Simulation summary

According to r2SCAN, Y3Ni2RuAl3 (space group P-62m) (partner: Mg(0001)) has a work of adhesion to Mg(0001) by r2SCAN of 1.79 J/m² and a wetting ratio with Mg(0001) by r2SCAN of 1.46.
According to r2SCAN, Y2B2O (space group R-3m) (partner: Mg(0001)) has a work of adhesion to Mg(0001) by r2SCAN of 1.71 J/m².
At the r2SCAN level, AlTi2N (space group R-3m) (partner: Mg(0001)) shows a work of adhesion to Mg(0001) by r2SCAN of 2.95 J/m² and a wetting ratio with Mg(0001) by r2SCAN of 2.42.
According to r2SCAN, MgSc3O (space group P3m1) has a work of adhesion to Mg(0001) by r2SCAN of 1.85 J/m² and a wetting ratio with Mg(0001) by r2SCAN of 1.52.